DFT results

r²SCAN gives UAsN in P4/nmm (remark: the crystal is unstable) a −ΔE_rxn with H2O(s) of 1.28 eV per molecule.
r²SCAN predicts that UPS in Pmma has a −ΔE_rxn with H2O(s) of 0.86 eV per molecule.
r²SCAN gives UPSe in P4/nmm a −ΔE_rxn with H2O(s) of 1.14 eV per molecule.
r2SCAN+rVV10 predicts that U3TiSb5 in P63/mcm has a −ΔE_rxn with H2O(s) of 2.11 eV per molecule.